Task: estimate the PBEsol result for the (11-20) surface of NaNdSe2 (R-3m) (4.2 Å film).
Answer: largest single-site spin moment (m_max) 3.054 Bohr magnetons

Task: estimate the SevenNet-l3i5 (machine-learned potential) result for La₃CeCo₂Ni₂N₂ (Fmmm) (remark: doubtful: the cell and its end members may not have kept one structure).
Answer: energy of mixing ΔE_mix (reference states: La₂CoNiN and Ce₂CoNiN, both in space group P4/mmm) 10.78 meV per atom

Q: What does PBEsol give for a substitutional Pt impurity at the Fe site (PtFe) in D019 Fe₃Ga (P6₃/mmc) (16.7% Pt doping)?
A: The density of states N(E) averaged over approximately EF ± 0.4 eV is 0.703 states/eV per atom, the spin polarization around the Fermi energy is -30.54 %, the net μ_spin per cell is 11.48 Bohr magnetons and the largest single-site spin moment (m_max) is 2.391 Bohr magnetons.

Task: estimate the PBEsol result for the (010) surface of Co5PdNi6 (Cmmm) (5.2 Å film).
Answer: work function 4.9 eV

Q: What does PBEsol give for a substitutional Cl impurity at the O site (ClO) (site 3 of 3) in Lu₂Ge₂O₇ (C2/m) (1/21 substitution)?
A: The substitution energy E_sub is 3.6 eV.

Task: estimate the PBEsol result for Zn substituting for Si in Co3Si (I4/mcm) (1 in 8).
Answer: density of states N(E) averaged over approximately EF ± 0.4 eV 1.284 states/eV per atom, spin polarization around the Fermi energy -45.22 %, net μ_spin per cell 22.43 Bohr magnetons and largest single-site spin moment (m_max) 1.191 Bohr magnetons

Task: estimate the HISS result for a substitutional N impurity at the C site (NC) (next to 3 Nb and 1 Si) in ZrNb₂Si₂C₅ (P3m1) (1/20 substitution).
Answer: density of states N(E) averaged over approximately EF ± 0.4 eV 0.219 states/eV per atom

Task: estimate the r2SCAN result for the (100) surface of WPt₂Ni (I4/mmm) (d_slab = 7.6 Å).
Answer: density of states N(E) averaged over approximately EF ± 0.2 eV 0.634 states/eV per atom

Q: What does BEEF-vdW give for a substitutional Pb impurity at the Tl site (PbTl) in KTlTe₅ (Cm) (1/4 substitution)?
A: The substitution energy E_sub is 0.2 eV.

Q: What does PBEsol give for MoGeSi (P4/nmm)?
A: The average volume per atom is 15 Å³ per atom.

Task: estimate the r2SCAN+D3(BJ)+SOC result for a neutral Hg vacancy in Cu2HgSnS2Se2 (C2) (32-atom cell, from the pure elements) (remark: doubtful: it includes the strain energy of another functional's geometry).
Answer: E_f 1.3 eV

Q: What does HSE06 give for a substitutional Cu impurity at the Pd site (CuPd) in half-Heusler DyPdBi (1/8 substitution) (remark: doubtful: it includes the strain energy of another functional's geometry)?
A: The substitution energy E_sub is -14.7 eV.

Task: estimate the PBEsol result for the (110) surface of Mg₅AgSn₄ (P4/mmm) (d_slab = 7.0 Å) (remark: doubtful).
Answer: density of states N(E) averaged over approximately EF ± 0.2 eV 0.486 states/eV per atom

Q: What does r2SCAN give for the (100) surface of TaIr₂Cu (I4/mmm) (d_slab = 5.9 Å)?
A: The average distance from each atom to its closest neighbor is 2.631 Å, the film thickness measured between the outermost atomic centers is 4.219 Å and the minimum nearest-neighbour distance is 2.593 Å.

Task: estimate the r2SCAN+SOC result for the neutral As self-interstitial (Asᵢ) in Ta₃MoAsP₃ (Amm2) (24 atoms/cell) (remark: doubtful: the average over energy may be far from the value at the Fermi level itself, and can even change the other way).
Answer: density of states N(E) averaged over approximately EF ± 0.4 eV 0.380 states/eV per atom

Q: What does r2SCAN give for a neutral vacancy on the Se sublattice (VSe) (6-fold site) in a sheet of In₃Se₄ (28 atoms/cell)?
A: The density of states N(E) averaged over approximately EF ± 0.4 eV is 0.140 states/eV per atom.